DFT results

PBEsol ΔSCF on r²SCAN+rVV10 geometries run on bare monoclinic HfO2(001), surface Hf atom (bonded to 6 O, and to O of the adsorbate; 1.2 Å below the adsorbate-free surface's top heavy atom) beside intact adsorbed CO2, coverage 0.95 per nm² (remark: its lab check passed, but had no case like this; the surface is metastable, as it has a lower form; less sure for a transition metal in a compound) finished: Hf 4f7/2 relative binding energy (substrate line set to zero) = 0.30 eV